First-principles data

Within RPBE, the (001) facet of Pt5S4 [No. 14] (remark: on (001), C next to Pt, O to S) is found to have a RPBE energy barrier for dissociative chemisorption of CO2(g) of 2.193 eV, a dissociative chemisorption energy of CO2 with fragments on neighbouring sites at the RPBE level of 1.74 eV and a RPBE transition-state energy for CO2 dissociation of 2.19 eV. The (112) facet of KPdSn3 [No. 107] was studied in RPBE (remark: on the Pd side of (112), C next to K and Pd, O to K and Sn), where its RPBE energy barrier for dissociative chemisorption of CO2(g) equals 1.326 eV, its dissociation barrier of adsorbed CO2 (RPBE) equals 1.42 eV and its RPBE transition-state energy for CO2 dissociation equals 1.33 eV. Within RPBE, the (11-1) facet of CuSn2Sb3 [No. 9] (remark: on the CuSn side of (11−1), C next to Sn, O to Sb and Sn) is found to have a RPBE energy barrier for dissociative chemisorption of CO2(g) of 1.745 eV. Within RPBE, the (31-3) surface of In5Sn2Bi5 [C2/m] (remark: on (31−3), C next to In, O to In and Sn) is found to have a RPBE energy barrier for dissociative chemisorption of CO2(g) of 1.949 eV and a RPBE transition-state energy for CO2 dissociation of 1.95 eV. Within RPBE, the (10-14) facet of CeZnGe [No. 194] (remark: on (10−14), with the saddle 0.99 eV below the gas) is found to have a RPBE energy barrier for dissociative chemisorption of CO2(g) of 0.00 eV.